Relaxed structures from a DFT study of these cases:
- an O vacancy with added H and F near the interface of nitrided SiO2 on the polar faces of 4H-SiC
- an O vacancy near the interface of nitrided SiO2 on the polar faces of 4H-SiC

They can include metastable forms and reference structures, such as a clean host or a free molecule. Learned potentials proposed many of the starting structures, and made any amorphous part.

A periodic cell (C83FH4N13O61Si122, charge +1, net moment 1 μB), relaxed in r2SCAN:
284
Lattice="11.0972 0 0 -0.4268 11.089 0 -0.4669 -0.38 26.8402" pbc="T T T"
C 7.988 0.693 0.537
C 2.029 2.049 0.706
C 6.344 6.504 0.745
C 3.287 7.279 0.687
C 0.21 7.938 0.679
C 10.133 2.929 0.789
N 5.006 1.367 0.916
C 1.218 5.047 0.857
N 8.377 8.775 0.879
N 5.407 9.556 0.857
N 2.45 10.239 0.934
N 10.545 10.96 0.89
N 7.097 3.597 0.964
N 4.195 4.273 0.965
N 9.253 5.812 0.999
Si 7.106 9.998 1.239
Si 1.578 0.314 1.348
Si 9.731 1.125 1.296
Si 6.682 1.892 1.339
Si 5.03 7.842 1.265
Si 1.995 8.54 1.322
Si 10.048 9.278 1.284
Si 4.14 10.747 1.348
Si 3.759 2.578 1.35
Si 0.767 3.321 1.415
Si 8.779 4.124 1.418
Si 5.844 4.766 1.424
Si 2.946 5.504 1.415
Si 8.051 7.065 1.391
Si -0.156 6.238 1.455
C 1.578 0.368 3.242
C 9.685 1.123 3.205
C 6.71 1.845 3.234
C 4.994 7.761 3.186
C 1.992 8.486 3.222
C 10.127 9.228 3.203
C 7.13 10.018 3.174
C 4.142 10.722 3.239
C 3.713 2.58 3.251
C 0.747 3.322 3.286
C 8.833 4.076 3.29
C 5.856 4.816 3.294
C 2.882 5.552 3.285
C -0.118 6.275 3.309
C 7.982 7.045 3.27
Si 6.699 8.286 3.842
Si 3.711 8.994 3.846
Si 8.838 10.476 3.831
Si 6.277 0.128 3.86
Si 3.287 0.858 3.878
Si 0.301 1.593 3.873
Si 8.408 2.341 3.874
Si 5.425 3.077 3.885
Si 2.454 3.817 3.901
Si 10.549 4.549 3.91
Si 7.558 5.316 3.906
Si 4.583 6.052 3.889
Si 1.592 6.775 3.893
Si 9.692 7.527 3.892
Si 0.723 9.729 3.861
C 8.836 10.471 5.745
C 6.275 0.124 5.766
C 3.289 0.861 5.779
C 0.301 1.597 5.773
C 8.412 2.338 5.773
C 5.428 3.079 5.781
C 2.446 3.821 5.791
C 10.55 4.556 5.795
C 7.558 5.31 5.793
C 4.576 6.051 5.782
C 1.588 6.779 5.787
C 9.691 7.525 5.784
C 6.694 8.271 5.756
C 3.711 8.991 5.758
C 0.728 9.728 5.766
Si 1.582 0.362 6.389
Si 9.691 1.101 6.379
Si 6.706 1.844 6.39
Si 3.723 2.586 6.401
Si 0.736 3.324 6.398
Si 8.835 4.069 6.39
Si 5.848 4.812 6.396
Si 2.872 5.55 6.402
Si -0.124 6.291 6.396
Si 7.978 7.04 6.393
Si 4.992 7.772 6.396
Si 2.009 8.501 6.401
Si 10.118 9.248 6.391
Si 7.128 9.987 6.383
Si 4.141 10.715 6.389
C 1.585 0.361 8.285
C 9.692 1.099 8.272
C 6.705 1.845 8.287
C 3.724 2.589 8.294
C 0.736 3.327 8.289
C 8.829 4.073 8.275
C 5.841 4.811 8.288
C 2.869 5.547 8.291
C -0.127 6.296 8.282
C 7.977 7.037 8.29
C 4.989 7.764 8.295
C 2.007 8.499 8.303
C 10.118 9.253 8.291
C 7.127 9.984 8.287
C 4.14 10.711 8.292
Si -0.117 -0.116 8.917
Si 7.989 0.617 8.909
Si 4.995 1.348 8.91
Si 2.021 2.079 8.905
Si 10.109 2.83 8.866
Si 7.117 3.579 8.892
Si 4.139 4.317 8.931
Si 1.159 5.072 8.9
Si 9.265 5.802 8.895
Si 6.269 6.535 8.917
Si 3.283 7.263 8.939
Si 0.293 8.017 8.926
Si 8.412 8.762 8.915
Si 5.42 9.48 8.923
Si 2.432 10.22 8.931
C 10.099 2.836 10.742
C -0.107 -0.106 10.84
C 7.996 0.622 10.829
C 4.991 1.34 10.814
C 2.025 2.076 10.794
C 7.112 3.58 10.786
C 4.141 4.317 10.845
C 1.153 5.082 10.785
C 9.266 5.807 10.796
C 6.272 6.531 10.818
C 0.278 8.022 10.833
C 8.416 8.771 10.816
C 5.417 9.466 10.829
C 2.429 10.21 10.842
C 3.272 7.248 10.853
Si 0.725 3.336 11.287
Si 8.828 4.076 11.332
Si 9.724 1.133 11.411
Si 6.69 1.854 11.383
Si 3.719 2.587 11.443
Si 7.984 7.042 11.408
Si 7.12 9.977 11.437
Si 4.141 10.698 11.441
Si 1.604 0.367 11.488
Si 5.852 4.815 11.454
Si 2.841 5.521 11.499
Si -0.128 6.297 11.454
Si 4.978 7.732 11.47
Si 1.984 8.479 11.472
Si 10.114 9.271 11.466
C 0.7 3.351 13.072
C 8.821 4.074 13.239
C 6.687 1.855 13.315
C 3.741 2.576 13.328
C 7.996 7.052 13.272
C 7.115 9.985 13.332
C 4.149 10.681 13.328
C 1.626 0.361 13.439
C 9.756 1.165 13.419
C 5.891 4.822 13.378
C -0.158 6.297 13.383
C 4.958 7.698 13.388
C 1.965 8.451 13.359
C 10.106 9.321 13.381
C 2.822 5.468 13.46
Si 8.407 2.361 13.591
Si 10.56 4.505 13.813
Si 6.262 0.111 13.933
Si 7.625 5.348 13.901
Si 6.684 8.226 13.931
Si 3.679 8.954 13.918
Si 3.362 0.859 13.986
Si 0.471 1.757 13.984
Si 5.433 3.124 13.985
Si 2.312 3.664 13.95
Si 9.663 7.598 13.95
Si 8.789 10.532 13.964
Si 4.544 5.95 14.056
Si 1.549 6.707 14.091
Si 0.731 9.713 14.057
H 10.586 4.215 15.249
C 1.439 2.677 15.368
H 6.697 8.154 15.398
O 8.021 5.42 15.5
O 3.49 8.902 15.541
O 3.687 0.949 15.604
O 8.548 10.749 15.584
N 6.282 0.325 15.665
N 5.442 3.074 15.742
O 4.569 5.647 15.691
N 9.523 7.777 15.668
N 0.755 9.43 15.806
N 1.596 6.78 15.872
Si 5.096 1.438 16.295
Si 2.139 8.42 16.309
H 1.525 2.594 16.446
Si 7.644 -0.226 16.528
Si 8.967 6.345 16.458
Si 5.039 4.472 16.735
Si -0.606 8.799 16.699
O 10.305 5.496 16.889
F 6.983 9.417 17.109
Si 0.598 6.284 17.239
O 6.138 5.156 17.712
O 8.123 6.852 17.703
O 0.061 7.745 17.744
O 7.797 0.777 17.769
O 3.936 3.891 17.806
O 2.624 8.404 17.83
O 9.77 9.741 17.802
O 4.923 1.484 17.903
Si 6.843 6.355 18.545
O 1.196 5.688 18.636
O 0.275 0.687 18.832
Si 4.017 2.563 18.753
O 5.872 7.623 18.794
O 2.528 1.982 18.95
Si 10.014 10.497 19.215
Si 7.596 0.382 19.341
O 2.055 10.422 19.321
Si 2.462 8.858 19.367
O 6.003 10.342 19.48
Si 1.724 0.743 19.565
O 9.005 -0.231 19.79
Si 5.507 8.818 19.833
O 7.476 5.787 19.906
O 7.437 1.775 20.13
O 10.16 6.228 20.125
Si 0.7 6.385 20.058
O 1.424 7.854 20.112
O 3.913 8.8 20.057
O 4.647 2.788 20.21
O -0.372 9.82 20.542
Si 8.824 5.535 20.764
O 8.951 3.911 20.913
O 1.439 0.854 21.168
O 6.2 8.396 21.223
Si 7.928 2.729 21.361
O 1.213 5.645 21.402
Si 5.135 2.618 21.744
Si 0.213 10.67 21.824
O 6.548 3.399 21.907
O 5.455 1.079 22.159
O 8.565 6.195 22.206
O 7.593 10.411 22.152
O 8.643 1.829 22.503
Si 6.606 9.201 22.549
O 3.976 3.121 22.736
O 10.523 0.043 22.759
O 1.259 9.894 22.79
Si 8.966 0.318 22.995
Si 1.303 5.776 23.007
O 5.315 9.82 23.287
O 2.357 6.918 23.443
Si 5.277 0.249 23.541
Si 7.731 6.625 23.501
O 7.352 8.183 23.515
O 1.831 4.368 23.566
O 6.398 5.716 23.65
O -0.097 6.125 23.724
O 3.71 0.233 23.848
Si 3.189 3.654 24.035
Si 2.038 10.352 24.145
O 8.61 0.002 24.56
O 4.597 7.313 24.706
O 6.128 0.887 24.786
O 4.21 4.67 24.772
Si 5.303 5.855 24.82
O 8.636 6.503 24.813
Si 3 7.523 24.787
O 2.587 9.06 24.922
O 1.507 0.119 25.117
O 2.659 2.521 25.064
Si 10.132 6.038 25.087
O -0.049 2.145 25.197
O 8.274 2.363 25.34
Si 7.598 0.865 25.504
O 10.001 4.456 25.456
Si 1.429 1.642 25.668
Si 9.742 2.9 25.809
O 2.522 6.699 26.112
O -0.285 7.136 26.111
O 6.141 5.845 26.198
H 0.795 4.671 26.607

A periodic cell (C83FH4N13O61Si122, charge +2), relaxed in r2SCAN:
284
Lattice="11.0972 0 0 -0.4268 11.089 0 -0.4669 -0.38 26.8402" pbc="T T T"
C 7.995 0.687 0.54
C 2.036 2.042 0.71
C 6.352 6.495 0.749
C 3.294 7.272 0.691
C 0.217 7.931 0.684
C 10.141 2.922 0.794
N 5.014 1.36 0.923
C 1.226 5.04 0.863
N 8.385 8.768 0.885
N 5.415 9.549 0.863
N 2.458 10.232 0.94
N 10.552 10.953 0.897
N 7.105 3.59 0.972
N 4.203 4.266 0.972
N 9.261 5.805 1.006
Si 7.114 9.991 1.238
Si 1.585 0.307 1.348
Si 9.738 1.119 1.297
Si 6.69 1.884 1.341
Si 5.038 7.834 1.264
Si 2.002 8.533 1.324
Si 10.056 9.271 1.286
Si 4.147 10.74 1.348
Si 3.765 2.57 1.351
Si 0.774 3.313 1.418
Si 8.788 4.116 1.421
Si 5.852 4.759 1.427
Si 2.954 5.497 1.416
Si 8.06 7.057 1.393
Si -0.148 6.23 1.458
C 1.586 0.36 3.247
C 9.694 1.115 3.211
C 6.718 1.838 3.24
C 5.003 7.752 3.189
C 2 8.478 3.228
C 10.135 9.22 3.211
C 7.139 10.009 3.178
C 4.15 10.714 3.243
C 3.72 2.572 3.257
C 0.755 3.314 3.293
C 8.842 4.068 3.297
C 5.865 4.808 3.302
C 2.89 5.543 3.292
C -0.11 6.266 3.316
C 7.991 7.037 3.276
Si 6.708 8.278 3.84
Si 3.72 8.985 3.844
Si 8.847 10.47 3.832
Si 6.285 0.119 3.858
Si 3.295 0.85 3.877
Si 0.309 1.586 3.875
Si 8.417 2.333 3.875
Si 5.432 3.068 3.886
Si 2.462 3.809 3.903
Si 10.557 4.54 3.913
Si 7.568 5.307 3.909
Si 4.59 6.043 3.89
Si 1.6 6.766 3.894
Si 9.701 7.518 3.894
Si 0.731 9.722 3.862
C 6.285 0.114 5.767
C 3.298 0.853 5.784
C 0.31 1.589 5.782
C 8.422 2.33 5.78
C 5.435 3.07 5.787
C 2.454 3.812 5.801
C 10.56 4.547 5.806
C 7.569 5.299 5.802
C 4.582 6.041 5.789
C 1.596 6.769 5.794
C 9.702 7.514 5.793
C 6.704 8.261 5.759
C 3.72 8.982 5.759
C 0.737 9.722 5.773
C 8.846 10.465 5.753
Si 1.592 0.356 6.39
Si 9.7 1.096 6.382
Si 6.714 1.834 6.384
Si 3.729 2.576 6.402
Si 0.745 3.315 6.402
Si 8.847 4.058 6.395
Si 5.857 4.803 6.393
Si 2.877 5.541 6.405
Si -0.112 6.28 6.401
Si 7.987 7.03 6.391
Si 5.002 7.763 6.391
Si 2.018 8.493 6.395
Si 10.127 9.24 6.388
Si 7.137 9.978 6.378
Si 4.151 10.705 6.381
C 1.596 0.356 8.297
C 9.704 1.097 8.29
C 6.714 1.835 8.285
C 3.73 2.578 8.306
C 0.746 3.317 8.306
C 8.844 4.059 8.294
C 5.851 4.802 8.289
C 2.871 5.535 8.307
C -0.114 6.281 8.3
C 7.987 7.028 8.294
C 4.998 7.754 8.295
C 2.016 8.489 8.302
C 10.128 9.242 8.293
C 7.137 9.975 8.288
C 4.151 10.7 8.289
Si 7.996 0.607 8.9
Si 5.008 1.334 8.897
Si 2.025 2.075 8.916
Si 10.131 2.825 8.888
Si 7.124 3.568 8.885
Si 4.152 4.309 8.924
Si 1.165 5.051 8.922
Si 9.273 5.795 8.896
Si 6.279 6.526 8.912
Si 3.293 7.257 8.93
Si 0.304 8.008 8.922
Si 8.421 8.753 8.911
Si 5.43 9.47 8.915
Si 2.445 10.208 8.92
Si -0.535 10.96 8.911
C -0.097 -0.12 10.837
C 8.002 0.612 10.825
C 5.008 1.322 10.803
C 2.033 2.069 10.836
C 10.133 2.833 10.801
C 7.118 3.568 10.781
C 4.154 4.31 10.842
C 1.158 5.05 10.844
C 9.273 5.802 10.801
C 6.28 6.524 10.818
C 3.283 7.244 10.847
C 0.288 8.013 10.833
C 8.422 8.764 10.816
C 5.427 9.456 10.826
C 2.445 10.192 10.832
Si 8.824 4.074 11.324
Si 9.723 1.11 11.389
Si 6.701 1.844 11.373
Si 3.755 2.571 11.414
Si 0.756 3.312 11.381
Si 5.864 4.81 11.448
Si 7.988 7.038 11.406
Si 7.125 9.967 11.433
Si 4.152 10.685 11.434
Si 1.621 0.333 11.461
Si 2.863 5.527 11.48
Si -0.127 6.298 11.457
Si 4.989 7.726 11.465
Si 1.993 8.466 11.465
Si 10.119 9.258 11.462
C 8.786 4.079 13.221
C 6.698 1.844 13.313
C 3.79 2.555 13.292
C 0.678 3.37 13.296
C 7.994 7.055 13.273
C 7.109 9.98 13.33
C 4.15 10.675 13.325
C 1.647 0.315 13.404
C 9.736 1.142 13.398
C 5.892 4.823 13.376
C 2.844 5.494 13.442
C -0.163 6.32 13.379
C 4.964 7.7 13.386
C 1.973 8.434 13.354
C 10.105 9.321 13.381
Si 8.404 2.364 13.585
Si 2.49 3.718 13.85
Si 10.455 4.59 13.834
Si 6.259 0.104 13.94
Si 0.414 1.583 13.879
Si 7.609 5.361 13.908
Si 6.684 8.226 13.935
Si 3.683 8.948 13.921
Si 3.37 0.85 13.981
Si 5.469 3.122 13.99
Si 9.652 7.61 13.96
Si 8.771 10.511 13.971
Si 4.568 5.965 14.061
Si 1.544 6.71 14.103
Si 0.736 9.677 14.054
C 1.235 2.881 14.908
H 10.332 4.379 15.258
H 6.695 8.153 15.4
O 8.019 5.435 15.502
O 3.492 8.896 15.541
O 3.66 0.98 15.593
O 8.529 10.771 15.579
N 6.261 0.322 15.666
N 5.44 3.076 15.739
H 0.685 3.422 15.668
O 4.565 5.645 15.686
N 9.522 7.786 15.673
N 0.762 9.425 15.797
N 1.592 6.772 15.876
Si 5.079 1.441 16.299
Si 2.145 8.416 16.321
Si 7.627 -0.219 16.538
Si 8.957 6.362 16.477
Si 5.04 4.476 16.745
Si -0.605 8.813 16.704
O 10.294 5.516 16.925
F 6.977 9.417 17.1
Si 0.595 6.299 17.265
O 6.139 5.168 17.709
O 8.102 6.879 17.704
O 0.07 7.767 17.747
O 7.779 0.785 17.771
O 3.932 3.891 17.8
O 2.63 8.396 17.837
O 9.775 9.766 17.791
O 4.904 1.486 17.9
O 1.202 5.698 18.648
Si 6.833 6.368 18.56
O 0.26 0.705 18.842
Si 4.005 2.568 18.762
O 5.853 7.627 18.803
O 2.518 1.991 18.954
Si 10.009 10.508 19.222
O 2.037 10.425 19.293
Si 7.585 0.385 19.35
Si 2.454 8.866 19.375
O 5.989 10.347 19.476
Si 1.715 0.749 19.568
O 8.991 -0.243 19.78
Si 5.495 8.825 19.846
O 7.48 5.791 19.906
O 7.437 1.78 20.133
O 10.163 6.227 20.127
Si 0.701 6.388 20.079
O 1.417 7.86 20.116
O 3.902 8.816 20.068
O 4.649 2.792 20.209
O -0.376 9.826 20.542
Si 8.826 5.536 20.772
O 8.95 3.912 20.914
O 1.448 0.848 21.171
O 6.196 8.402 21.228
Si 7.927 2.733 21.368
O 1.22 5.645 21.414
Si 5.134 2.62 21.748
Si 0.215 10.669 21.83
O 6.546 3.404 21.907
O 5.457 1.082 22.162
O 8.568 6.198 22.209
O 7.598 10.411 22.15
O 8.64 1.83 22.507
Si 6.61 9.203 22.557
O 3.973 3.123 22.735
O 10.525 0.05 22.76
O 1.258 9.889 22.794
Si 8.967 0.319 22.997
Si 1.309 5.774 23.021
O 5.321 9.824 23.294
Si 5.278 0.252 23.545
Si 7.734 6.625 23.507
O 2.368 6.913 23.45
O 7.356 8.183 23.519
O 1.831 4.364 23.578
O 6.402 5.715 23.654
O -0.093 6.128 23.73
O 3.71 0.231 23.846
Si 3.192 3.651 24.041
Si 2.042 10.347 24.148
O 8.61 0 24.561
O 4.605 7.309 24.725
O 6.128 0.891 24.791
O 4.216 4.665 24.778
Si 5.31 5.849 24.827
O 8.64 6.501 24.819
Si 3.008 7.52 24.795
O 2.594 9.057 24.926
O 1.511 0.112 25.123
O 2.666 2.515 25.07
Si 10.135 6.036 25.092
O -0.044 2.14 25.201
O 8.279 2.361 25.347
Si 7.599 0.865 25.504
O 10.007 4.454 25.463
Si 1.435 1.636 25.669
Si 9.748 2.897 25.811
O 2.522 6.695 26.118
O -0.28 7.13 26.119
O 6.151 5.83 26.205
H 0.802 4.664 26.612

A periodic cell (C83FH4N13O61Si122, net moment 2 μB), relaxed in r2SCAN:
284
Lattice="11.0972 0 0 -0.4268 11.089 0 -0.4669 -0.38 26.8402" pbc="T T T"
C 7.989 0.693 0.537
C 2.03 2.049 0.706
C 6.344 6.503 0.746
C 3.288 7.279 0.688
C 0.211 7.937 0.68
C 10.134 2.929 0.79
N 5.007 1.367 0.916
C 1.219 5.047 0.857
N 8.378 8.775 0.878
N 5.408 9.556 0.857
N 2.451 10.239 0.933
N 10.546 10.96 0.889
N 7.097 3.597 0.963
N 4.196 4.273 0.964
N 9.253 5.812 0.997
Si 7.106 9.997 1.243
Si 9.732 1.125 1.3
Si 6.683 1.892 1.343
Si 5.03 7.842 1.27
Si 1.996 8.54 1.325
Si 10.049 9.278 1.288
Si 1.579 0.314 1.352
Si 3.76 2.578 1.355
Si 0.767 3.321 1.419
Si 8.78 4.124 1.422
Si 5.844 4.765 1.427
Si 2.947 5.503 1.418
Si 8.052 7.065 1.394
Si 4.141 10.747 1.352
Si -0.155 6.238 1.458
C 1.579 0.368 3.242
C 9.686 1.123 3.205
C 6.711 1.845 3.234
C 4.995 7.761 3.186
C 1.993 8.486 3.221
C 10.127 9.228 3.203
C 7.131 10.018 3.174
C 4.143 10.722 3.239
C 3.713 2.58 3.251
C 0.748 3.322 3.286
C 8.834 4.076 3.289
C 5.857 4.816 3.294
C 2.883 5.551 3.285
C -0.117 6.275 3.308
C 7.982 7.045 3.269
Si 6.701 8.286 3.847
Si 8.839 10.477 3.836
Si 6.278 0.128 3.865
Si 3.288 0.858 3.883
Si 0.302 1.593 3.878
Si 8.409 2.341 3.88
Si 5.426 3.076 3.891
Si 2.455 3.817 3.906
Si 10.549 4.549 3.915
Si 7.559 5.315 3.912
Si 4.583 6.051 3.895
Si 1.593 6.774 3.898
Si 9.693 7.526 3.896
Si 3.712 8.994 3.851
Si 0.724 9.729 3.866
C 8.837 10.471 5.744
C 6.276 0.124 5.765
C 3.29 0.861 5.779
C 0.301 1.596 5.772
C 8.413 2.338 5.773
C 5.429 3.078 5.781
C 2.447 3.821 5.791
C 10.55 4.556 5.795
C 7.559 5.31 5.793
C 4.577 6.05 5.782
C 1.589 6.778 5.786
C 9.691 7.524 5.783
C 6.695 8.271 5.756
C 3.712 8.991 5.757
C 0.729 9.727 5.765
Si 1.583 0.362 6.396
Si 9.691 1.101 6.388
Si 6.707 1.843 6.399
Si 3.724 2.586 6.407
Si 0.736 3.323 6.405
Si 8.835 4.068 6.399
Si 5.85 4.811 6.404
Si 2.872 5.549 6.408
Si -0.123 6.29 6.401
Si 7.978 7.039 6.399
Si 4.994 7.771 6.402
Si 2.01 8.501 6.405
Si 10.118 9.248 6.397
Si 7.129 9.988 6.391
Si 4.142 10.715 6.395
C 1.586 0.361 8.282
C 9.692 1.099 8.271
C 6.706 1.844 8.287
C 3.725 2.588 8.292
C 0.735 3.326 8.288
C 8.829 4.071 8.275
C 5.843 4.809 8.289
C 2.869 5.546 8.291
C -0.126 6.295 8.28
C 7.978 7.037 8.288
C 4.99 7.763 8.294
C 2.008 8.498 8.301
C 10.119 9.253 8.289
C 7.129 9.986 8.287
C 4.141 10.711 8.29
Si -0.118 -0.114 8.928
Si 7.992 0.619 8.926
Si 4.998 1.348 8.919
Si 2.021 2.079 8.909
Si 10.106 2.828 8.881
Si 7.119 3.576 8.907
Si 4.141 4.316 8.937
Si 1.159 5.071 8.905
Si 9.266 5.8 8.904
Si 6.271 6.533 8.923
Si 3.284 7.262 8.943
Si 0.293 8.016 8.929
Si 8.413 8.763 8.921
Si 5.422 9.481 8.928
Si 2.433 10.22 8.935
C 10.097 2.833 10.745
C -0.11 -0.102 10.834
C 7.999 0.625 10.833
C 4.996 1.341 10.808
C 2.024 2.076 10.791
C 7.113 3.578 10.789
C 4.142 4.316 10.844
C 1.154 5.081 10.784
C 9.265 5.803 10.79
C 6.273 6.53 10.818
C 0.28 8.021 10.83
C 8.416 8.771 10.814
C 5.419 9.466 10.827
C 2.431 10.208 10.838
C 3.274 7.247 10.853
Si 0.718 3.333 11.29
Si 6.701 1.857 11.426
Si 3.722 2.581 11.443
Si 8.826 4.066 11.37
Si 7.989 7.04 11.408
Si 7.124 9.986 11.441
Si 4.143 10.703 11.44
Si 1.599 0.365 11.485
Si 9.719 1.141 11.463
Si 5.858 4.809 11.459
Si 2.841 5.517 11.502
Si -0.133 6.294 11.453
Si 4.982 7.732 11.472
Si 1.985 8.478 11.471
Si 10.117 9.277 11.463
C 0.695 3.351 13.072
C 8.819 4.077 13.226
C 6.685 1.856 13.302
C 3.735 2.575 13.324
C 7.996 7.055 13.271
C 7.118 9.991 13.331
C 4.15 10.679 13.325
C 1.628 0.358 13.432
C 9.757 1.165 13.396
C 5.893 4.819 13.379
C -0.155 6.299 13.379
C 4.962 7.698 13.387
C 1.969 8.45 13.357
C 10.11 9.318 13.376
C 2.823 5.464 13.46
Si 10.537 4.502 13.804
Si 6.266 0.134 13.92
Si 8.404 2.382 13.908
Si 2.303 3.655 13.948
Si 7.642 5.337 13.894
Si 9.664 7.599 13.942
Si 6.69 8.234 13.927
Si 3.684 8.956 13.912
Si 3.36 0.858 13.978
Si 0.446 1.745 13.971
Si 5.442 3.106 13.973
Si 0.731 9.715 14.046
Si 8.801 10.552 13.951
Si 4.55 5.945 14.051
Si 1.548 6.703 14.081
H 10.586 4.218 15.242
C 1.428 2.663 15.359
H 6.699 8.163 15.395
O 8 5.438 15.505
O 3.492 8.898 15.538
O 3.685 0.942 15.599
O 8.558 10.721 15.583
N 6.277 0.316 15.663
N 5.423 3.073 15.739
O 4.57 5.653 15.692
N 9.527 7.775 15.665
N 0.756 9.431 15.801
N 1.593 6.779 15.868
Si 5.096 1.435 16.282
Si 2.137 8.419 16.296
H 1.51 2.58 16.437
Si 7.652 -0.215 16.51
Si 8.961 6.346 16.451
Si 5.038 4.469 16.724
Si -0.605 8.799 16.689
O 10.296 5.498 16.896
F 6.988 9.435 17.123
Si 0.592 6.286 17.227
O 6.132 5.155 17.714
O 8.127 6.855 17.708
O 0.063 7.748 17.743
O 7.804 0.781 17.763
O 3.938 3.896 17.811
O 2.622 8.406 17.823
O 9.78 9.741 17.804
O 4.918 1.48 17.897
Si 6.842 6.356 18.534
O 1.192 5.69 18.631
Si 4.019 2.562 18.741
O 0.269 0.696 18.843
O 5.87 7.624 18.793
O 2.527 1.986 18.953
Si 10.011 10.499 19.212
Si 7.597 0.383 19.325
O 2.049 10.423 19.32
Si 2.46 8.859 19.355
O 6 10.348 19.483
Si 1.723 0.747 19.563
O 9.002 -0.233 19.79
Si 5.504 8.822 19.824
O 7.468 5.792 19.906
Si 0.696 6.391 20.046
O 7.435 1.771 20.127
O 10.156 6.232 20.125
O 1.424 7.858 20.11
O 3.91 8.805 20.051
O 4.645 2.779 20.205
O -0.376 9.824 20.546
Si 8.819 5.537 20.755
O 8.947 3.911 20.907
O 1.444 0.856 21.17
O 6.191 8.4 21.22
Si 7.926 2.728 21.352
O 1.208 5.651 21.396
Si 5.134 2.613 21.735
Si 0.213 10.674 21.821
O 6.546 3.396 21.903
O 5.456 1.076 22.16
O 8.564 6.187 22.204
O 7.599 10.406 22.154
O 8.64 1.83 22.5
Si 6.606 9.2 22.545
O 3.978 3.116 22.732
O 10.526 0.052 22.761
O 1.256 9.896 22.791
Si 8.967 0.321 22.993
Si 1.3 5.778 22.999
O 5.321 9.821 23.293
O 2.353 6.918 23.442
Si 5.28 0.25 23.542
Si 7.731 6.62 23.496
O 7.349 8.178 23.509
O 1.831 4.368 23.553
O 6.398 5.712 23.65
O -0.098 6.123 23.723
O 3.713 0.231 23.849
Si 3.188 3.653 24.028
Si 2.038 10.353 24.144
O 8.61 0.006 24.559
O 4.595 7.312 24.697
O 6.13 0.891 24.787
O 4.207 4.67 24.766
Si 5.301 5.855 24.819
O 8.636 6.502 24.809
Si 2.998 7.522 24.786
O 2.586 9.059 24.919
O 1.508 0.121 25.117
O 2.655 2.523 25.058
Si 10.132 6.038 25.088
O -0.049 2.145 25.197
O 8.275 2.364 25.34
Si 7.599 0.866 25.507
O 10.001 4.455 25.454
Si 1.429 1.643 25.67
Si 9.742 2.9 25.812
O 2.525 6.698 26.111
O -0.286 7.137 26.109
O 6.136 5.847 26.197
H 0.797 4.671 26.607
